| formula | space group | case | functional | result |
|---|---|---|---|---|
| 1T-niobium(IV) sulfide | - | - | vdW-DF2 | volume 22 Å3/atom |
| ordered Sn₀.₁₂₅Si₀.₈₇₅ | P4̄m2, #115 | under biaxial strain of +0.5% in the (001) plane | TPSS | strain energy 0.470 meV per atom; mean in-plane stress σ∥ (positive = tensile) 0.742 GPa |
| Pt₂CuZn | Cmmm, #65 | - | rSCAN | ΔEf -0.4 eV atom⁻¹ |
| LT-TiPtGe | - | +2% uniaxial deformation along [111] | HSE06 hybrid DFT | computed direct band gap 2.473 eV |